With r2SCAN+SOC, we obtain for La6AsP3Se2 (space group C2) (+0.8% biaxial strain in the (100) plane) an electronic density of states near the Fermi level (within about 0.4 eV) of 0.338 states/eV per atom, a ΔE vs. the undeformed cell of 1.352 meV atom⁻¹ and an avg. in-plane stress (+ = tension) of 0.952 GPa.

With r2SCAN, we obtain for Al7P2N3Sb2 (space group R3m) an electronic density of states near the Fermi level (within about 0.4 eV) of 0.188 states/eV per atom.

With r2SCAN+rVV10, we obtain for L12 Ni$_3$Ge (space group Pm$\bar{3}$m, #221) an electronic density of states near the Fermi level (within about 0.4 eV) of 0.631 states/eV per atom.

Calculations on tetragonal CaLa$_2$Pt$_3$ (space group P4/mmm, #123) with PBEsol yield an electronic density of states near the Fermi level (within about 0.4 eV) of 0.522 states/eV per atom and a highest Gamma-point phonon wavenumber of the calculated cell of 212.9 cm⁻¹.